a-Ga-Zn-O (cation ratio Ga:Zn = 1:5), O atom (bonded to 1 Ga and 3 Zn; 2.89 Å from the defect) at an O vacancy holding one H (charge +1; as H on metal; the missing O was bonded to 5 Zn; nearest metals Zn at 2.1 Å, Zn at 2.1 Å, Zn at 2.4 Å, Zn at 2.4 Å and Zn at 2.8 Å); r²SCAN (remark: such values missed their lab check; a learned potential made the glass); oxygen-17 quadrupolar coupling C_Q -3.90 MHz; quadrupolar asymmetry 0.22
hexagonal gallium mononitride, V_N, charge +3; HSE06 (partly with r2SCAN force constants) + T-matrix (remark: not checked against measurements; the defect's scattering is probably a little low; a charged defect's resonance can depend on the cell's size; a lower structure may have been missed; this charge state may not be the stable one); frequency of the lowest phonon-scattering resonance, sharp or broad, determined from scattering phase shifts 3.4 THz
hydroxylated (101) surface of α-cristobalite SiO2, 4.9 OH nm⁻², all single silanols, reaction O-V(NMe2)3* → O-V(NMe2)(NMeCH2)* + HNMe2 (hydrogen transfer between ligands; following O-H* + V(NMe2)4 → O-V(NMe2)3* + HNMe2; the grafted V is bonded to one O of the surface), 1.63 nm² cell; ωB97M-V//r2SCAN+rVV10 with a CCSD(T) cluster correction (remark: not checked against measurements; the reference surface isn't in its lowest form); activation barrier from the start of the path 1.80 eV; reverse barrier height with respect to the products in their adsorbed state 1.21 eV; effective energy barrier including the desorption step (largest climb from any state to any later state) 1.80 eV
wurtzite AlN (P63mc), Be on Al's site next to Ca on Al's site, charge -1, spin 1/2, about C1 symmetry, nucleus: Al with 4 N at 1.86 to 1.90 Å, 1.9 Å from the atom with the most spin; DD-PBE0 on HSE06 geometries (remark: the isotropic part lacks core polarization); isotropic component of the aluminum-27 hyperfine interaction -27.3 MHz; ²⁷Al anisotropic hyperfine constant b (A∥ = a + 2b) 0.73 MHz
gaseous SiCl3(OCH2CF3), name: trichloro(2,2,2-trifluoroethoxy)silane; G0W0@ωB97X-D3(BJ)//ωB97X-D3(BJ); ionisation energy of occupied level 13, counted from the highest, degenerate levels grouped 16.0 eV; ionisation energy of occupied level 14, counted from the highest, degenerate levels grouped 17.0 eV; ionisation energy of occupied level 15, counted from the highest, degenerate levels grouped 17.0 eV; ionisation energy of occupied level 16, counted from the highest, degenerate levels grouped 17.5 eV; ionisation energy of occupied level 17, counted from the highest, degenerate levels grouped 19.0 eV; ionisation energy of occupied level 18, counted from the highest, degenerate levels grouped 19.6 eV
YAG (yttrium aluminium garnet), substitutional Sr on the Al site (SrAl), on the 16a site with 6 O neighbours at a mean 1.92 Å, with the pure elements as reservoirs; HSE06 (remark: not checked against measurements); defect formation enthalpy with the Fermi energy at midgap 3.90 eV; favored charge state for the Fermi level at the gap center -1 e; E_f(q = +1, EF = E_VBM) 5.28 eV; E_f(q = -1, EF = E_VBM) 7.05 eV
bare Ir(111), surface Ir atom (bonded to 9 Ir, and to O of the adsorbate; 0.1 Å above the adsorbate-free surface's top heavy atom) beside the adsorbed product of the step AlMe2(OiPr) → AlMe(OiPr)* + Me*, coverage 0.98 per nm²; r2SCAN on r2SCAN+rVV10 geometries (remark: the product may have lower forms); atoms-in-molecules (AIM) charge on Ir in the ground state 0.14 e; Bader charge of Ir with the core hole (hole charge included) -0.02 e
V2N (divanadium nitride) (P-31m), substitutional Mg on the vanadium site (Mg_V); RPBE on r2SCAN geometries (remark: not checked against measurements); heat of solution of magnesium (references: bulk Mg and bulk V) 1.60 eV
Si0.5Ge0.5(100)-(2×1), with one H on each dimer atom, etch step H2O2(g) → H2O (near the surface, with no covalent bond to it) + O (on the site's own Ge and its neighbour Si), with the surface's Ge-Si (the named bond) parted (the first reaction of H2O2 near the Ge-Si dimer bond of (*Si)2(*SiH)GeH), near the site: one Si atom starts bonded to H at 1.49, Ge at 2.38, Ge at 2.39, Ge at 2.44 Å, 1.22 nm² cell; HSE06-D3(BJ)//r2SCAN+rVV10 with a ωB97M-V cluster correction (remark: r2SCAN+rVV10 missed its lab check on barriers; another bond may react more easily; one random arrangement of the alloy); activation energy Ea, referenced to the adsorbed state 1.31 eV; energy of the TS referenced to the separated reactants 1.07 eV; activation barrier in the reverse direction 5.87 eV; highest overall barrier between any state and a later state on the energy profile 1.31 eV
amorphous InGaZnO4 with 6.9 OH per nm², N atom (in C8H19N2OW; bonded to C and W, and to Ga of the surface) of the adsorbed product of the step O-W(NtBu)2(NMe2)* + H2O → O-W(NtBu)2(OH)* + HNMe2 (earlier: W(NtBu)2(NMe2)2 binds at O-H and loses NMe2 as HNMe2), coverage 0.86 per nm²; r2SCAN ΔSCF on r2SCAN+rVV10 geometries (remark: its lab check passed, but had no case like this; one small patch, and a learned potential made the glass; the surface is metastable, as it has a lower form; the product may have lower forms); binding energy Eb of the nitrogen 1s level with respect to the vacuum level of the surface without adsorbates (calibrated to one measured line) 402.10 eV
otherwise clean AlAs(110), reaction H2(g) + CH3* → H* + CH4(g) (exchange with a surface group; the molecule's H atom bonds to the surface group's C atom, and the rest of the molecule stays on the surface) at a surface Al atom, a neighbouring As bears H, 1.36 nm² cell; transition-state theory on RPBE//r2SCAN+rVV10 (remark: not checked against measurements); log10 of the rate in s⁻¹ per unoccupied site for gas-phase reactant at 1 Torr crossing the barrier at 400 °C -6.6; log10 of the rate in s⁻¹ per unoccupied site for gas-phase reactant at 1 Torr crossing the barrier at 550 °C -4.8; log10 of the rate in s⁻¹ per unoccupied site for gas-phase reactant at 1 Torr crossing the barrier at 700 °C -3.6
gas-phase reaction Hf(CH3O)(MeCp)2(CH3) + cyclo[NHSiH2NHSiH2] → Hf(NHSiH2NHSiH2(cyclo[C(CH3)CHCHCHCH]))(CH3O)(MeCp)(CH3), second reactant: a molecular model of a silazane ring of two Si; surface modeled: silicon nitride; PBE0-D3(BJ)//ωB97X-D3(BJ) (remark: not checked against measurements; another of the model's groups binds in the highest saddle, which may lie too low; a structure keeps a stray imaginary mode; part of the path wasn't followed, so the barrier may be higher); singlet TS enthalpy relative to isolated reactants (T = 298 K) 71.1 kJ/mol
missing sulfur atom with 2 added fluorine atoms near the monolayer-MoS2/amorphous-Al2O3 interface, 1.5 Å into the monolayer MoS2 from interface 1; r2SCAN+rVV10 (remark: one site in one model; includes a wider rearrangement of the stack; its depth differs with its charge; not checked against measurements); reaction energy for passivation exchanging atoms with gas-phase F2, Fermi level at mid-gap of monolayer MoS2, exothermic negative -6.66 eV; passivation reaction energy (negative if exothermic) from 2 HF, releasing H2 (Fermi level at mid-gap of monolayer MoS2) -1.04 eV
a-Ga-Zn-O (cation ratio Ga:Zn = 2:1), O atom (bonded to 2 Ga and 1 Zn; 2.75 Å from the defect) (the higher in coupling of 2 such) at an O vacancy (charge 0; the missing O was bonded to 3 Ga; nearest metals Ga at 1.4 Å, Ga at 1.6 Å, Ga at 2.0 Å, Zn at 3.4 Å and Ga at 3.5 Å); HSE06 on r2SCAN geometries (remark: such values missed their lab check; a learned potential made the glass); oxygen-17 quadrupolar coupling C_Q 5.72 MHz
amorphous Ta2O5 with a surface OH density of 4.7 nm⁻², surface O atom (bonded to Ta, and to Ta of the adsorbate; 1.3 Å below the adsorbate-free surface's top heavy atom) beside the adsorbed product of the step O-H* + Ta(NtBu)(NEt2)3 → O-Ta(NtBu)(NEt2)2* + HNEt2, coverage 0.79 per nm²; r2SCAN+rVV10 (remark: one small patch, and a learned potential made the glass; the surface is metastable, as it has a lower form; the product may have lower forms); internuclear distance of the oxygen-tantalum bond 1.82 angstrom; O–Ta(ads) bond length 2.14 angstrom
hexagonal lanthanum sesquioxide (P-3m1), substitutional Mn on the La site (MnLa), charge -1, spin 5/2, about C3v symmetry, nucleus: La with 7 O at 2.33 to 2.79 Å, 3.42 Å from the atom with the most spin, mean of 3 alike; PBEsol on HSE06 geometries; spin density integrated over the atom's Voronoi cell 0.005 electrons